Simulation summary

Compound; Symmetry; Case; Theory; Remark; Result
Mg2HgTe3; Cc, No. 9; -; r2SCAN + SOC; -; ni(900 K) 3.1e+15 per cm³
HfO2; Pca2_1, No. 29; O 1s core-level photoemission; DFT-HSE06; -; core-electron binding energy (CEBE) measured from the VB top 526.60 eV
MgSiAsP; Cc, No. 9; for T = 600 K; DFT-r2SCAN; -; "frequency below which phonons contribute 50% of κL in 100 nm grains 74 cm-1; frequency below which phonons contribute 90% of κL in 100 nm grains 171 cm-1"
HfCuSn; P6_3mc, No. 186; -; DFT-r2SCAN; -; intrinsic resistivity at 300 K 32 micro-ohm cm
TiSnO4; I4_1md, No. 109; -; DFT-r2SCAN; -; "per cent change in a-axis length for a unit-cell volume change of 1 per cent 0.41; axial strain εc (%) at a volume strain of 1% 0.19"
Ca2TeF2; I4/mmm, No. 139; -; DFT-r2SCAN; -; "average vibrational frequency of the calcium atoms 188 cm-1; average vibrational frequency of the tellurium atoms 87 cm-1; average vibrational frequency of the fluorine atoms 264 cm-1"
YBi2MnO6; P1, No. 1; -; r2SCAN+U; without LO-TO splitting; highest Γ-point phonon frequency 662 cm-1
YInSe2; R-3m, No. 166; positive charge carriers (holes); HSE06 + SOC; -; "thermoelectric power at 600 K and a carrier density of 1e+18 cm⁻³ 402 μV/K; thermoelectric power at 600 K and a carrier density of 1e+19 cm⁻³ 213 μV/K; thermoelectric power at 600 K and a carrier density of 1e+20 cm⁻³ 73 μV/K"
SrNbO2N; Ima2, No. 46; -; DFT-r2SCAN; has imaginary modes; "lowest phonon frequency ω_min (imaginary shown as negative) -83 cm-1; max. phonon frequency 991 cm-1; zone-center wavenumber νLO of the highest longitudinal mode 991 cm-1"
HfVO4; P2/c, No. 13; -; r2SCAN+U; -; "average on-site IFC (Hf) 313 N/m; average on-site IFC (V) 400 N/m; average on-site IFC (O) 239 N/m"
Al2BiAs; I-42d; holes; r2SCAN + SOC; The undoped crystal's own electrons and holes change the coefficient by 10 μV/K or more up to 10¹⁸ per cm³ at 900 K, and the second set's often at heavier doping and lower temperature too. Those values hang on the gap, and on giving electrons and holes the same relaxation time. r2SCAN usually makes a gap too narrow. HSE06 gives these bands a gap of 1.08 eV; "thermoelectric power at 300 K and a carrier density of 1e+18 cm⁻³ 404 μV/K; thermoelectric power at 300 K and a carrier density of 1e+19 cm⁻³ 229 μV/K; thermoelectric power at 300 K and a carrier density of 1e+20 cm⁻³ 103 μV/K; thermoelectric power at 300 K and a carrier density of 1e+21 cm⁻³ 33 μV/K"
Y3Mg3CuZn2; P-62m; -; DFT-r2SCAN; -; intrinsic resistivity at 300 K 44 micro-ohm cm